Within r²SCAN with HSE06's shift, amorphous 60Al2O3–32GeO2–8ZrO2 (mol%) (remark: a learned potential made the glass) is found to have a calculated Eg (Tauc) of 4.956 eV and a refractive index at 633 nm of 1.728.

Within r²SCAN with HSE06's shift, a-Si11Sb7Te55Se27 (remark: a learned potential made the glass; this method failed a lab check: Tauc gap, between like materials) is found to have a calculated Eg (Tauc) of 0.793 eV.

amorphous 79.5SiO2–16.3Al2O3–4.2P2O5 (mol%) was studied in r²SCAN with HSE06's shift (remark: a learned potential made the glass), where its calculated Eg (Tauc) equals 6.770 eV and its refractive index at 633 nm equals 1.493.

amorphous 75.8SiO2–14.3TiO2–6B2O3–3.8Al2O3 (mol%) was studied in r²SCAN with HSE06's shift (remark: a learned potential made the glass), where its calculated Eg (Tauc) equals 4.778 eV and its refractive index at 633 nm equals 1.578.

Within r²SCAN with HSE06's shift, a-As35Se35Te30 (remark: a learned potential made the glass; this method failed a lab check: Tauc gap, between like materials) is found to have a calculated Eg (Tauc) of 0.985 eV.

amorphous As38Se62 was studied in r²SCAN with HSE06's shift (remark: a learned potential made the glass; this method failed a lab check: Tauc gap, between like materials), where its calculated Eg (Tauc) equals 1.544 eV.

amorphous 50.4Al2O3–49.6SiO2 (mol%) was studied in r²SCAN with HSE06's shift (remark: a learned potential made the glass), where its calculated Eg (Tauc) equals 5.970 eV and its refractive index at 633 nm equals 1.606.

a-Si0.59B0.25Ba0.16O0.605N0.74 was studied in r²SCAN with HSE06's shift (remark: a learned potential made the glass), where its calculated Eg (Tauc) equals 4.801 eV and its refractive index at 633 nm equals 1.774.

amorphous 31B2O3–27.8Al2O3–41.3SiO2 (mol%) was studied in r²SCAN with HSE06's shift (remark: a learned potential made the glass), where its calculated Eg (Tauc) equals 6.779 eV and its refractive index at 633 nm equals 1.509.

Within r²SCAN with HSE06's shift, a-Al0.56B0.44O0.896N0.403 (remark: a learned potential made the glass) is found to have a calculated Eg (Tauc) of 5.195 eV and a refractive index at 633 nm of 1.744.

amorphous 94.7HfO2–5.3La2O3 (mol%) was studied in r²SCAN with HSE06's shift (remark: a learned potential made the glass), where its calculated Eg (Tauc) equals 5.558 eV and its refractive index at 633 nm equals 2.078.

amorphous Ge38S32Te30 was studied in r²SCAN with HSE06's shift (remark: a learned potential made the glass; this method failed a lab check: Tauc gap, between like materials), where its calculated Eg (Tauc) equals 0.906 eV.